First-principles data

low-density amorphous InGaZnO₄ (5.24 g/cm³), O atom (bonded to 2 Ga and 1 Zn; 2.96 Å from the defect) at an O vacancy (charge 0; the missing O was bonded to 2 Ga and 2 Zn; nearest metals Ga at 1.5 Å, Ga at 1.6 Å, Zn at 2.5 Å, Zn at 3.3 Å and Zn at 3.6 Å) by LAK on r²SCAN geometries (remark: such values missed their lab check; a learned potential made the glass) => quadrupole coupling C_Q of ¹⁷O 4.88 MHz